| Formula | Space group | Method | E − E(P1) [meV atom⁻¹] |
|---|---|---|---|
| stishovite (SiO2) | P42/mnm | SevenNet-0+D3(BJ) (machine-learned potential) | 29.42 |